Computed values

With r2SCAN, we obtain for the (010) surface of BaSnO2 (P21/c) (ending in BaSnO over O) a Δz of surface Sn (positive away from the slab center) of 0.08 Å, a Δz of surface O (positive away from the slab center) of -0.21 Å and a Δz of surface Ba (positive away from the slab center) of -0.01 Å. With r2SCAN, we obtain for the (110) surface of C15 LaRh₂ (Fd3̄m) (top layer half a plane of Rh, then LaRh) an azimuthally averaged tensile surface stress of 1.4 N/m.